We ran optB86b-vdW on N-phase sodium niobate (under uniaxial strain of -1.5% in the [0001] direction) (remark: doubtful) and found that its hole eff. mass (directional harmonic avg.) is 3.106 mₑ.

When Lu4Ag2LiCuS8 (Cm) ((001) in-plane biaxial strain of -2.25%) is calculated with DFT (PBEsol), the hole eff. mass (directional harmonic avg.) is 0.525 mₑ and the mean in-plane stress σ_∥ (positive = tensile) is -3.017 GPa.

We ran r2SCAN+rVV10 on manganese(II) bromide (C2/m) ((001) in-plane biaxial strain of +0.8%) (remark: doubtful) and found that its hole eff. mass (directional harmonic avg.) is 1.366 mₑ.

When LiCuIn2Te4 (I-4) ((001) in-plane biaxial strain of +2%) is calculated with optB88-vdW, the hole eff. mass (directional harmonic avg.) is 0.210 mₑ.

We ran DFT (PBE) on BaGe6N8 (Imm2) (remark: doubtful) and found that its hole eff. mass (directional harmonic avg.) is 1.255 mₑ.

We ran mBJ on ordered Ba0.5Ca0.5HfO3 (P4/mmm) (remark: doubtful) and found that its hole eff. mass (directional harmonic avg.) is 1.501 mₑ.

We ran SCAN on Sn3S4Se2 (P3m1) and found that its hole eff. mass (directional harmonic avg.) is 0.686 mₑ.

When HfZr2SnO8 (Amm2) (shear strain of +4.5% between the [001] and [100] directions) is calculated with DFT (PBEsol) (remark: doubtful), the hole eff. mass (directional harmonic avg.) is 1.880 mₑ.

When WMoSe2Te2 (P-6m2) (+2.25% uniaxial strain along [1-100]) is calculated with revPBE (remark: doubtful), the hole eff. mass (directional harmonic avg.) is 0.832 mₑ.

We ran rev-vdW-DF2 on Ba2ScNbO6 (Pmm2) ((010) in-plane biaxial strain of +1.2%) and found that its hole eff. mass (directional harmonic avg.) is 1.754 mₑ.

When PbZn4S5 (I-4m2) (on the lattice of CdZn4S5) is calculated with DFT (PBE), the hole eff. mass (directional harmonic avg.) is 0.420 mₑ.

We ran DFT (LDA) on CdZn6O7 (Imm2) and found that its hole eff. mass (directional harmonic avg.) is 0.225 mₑ.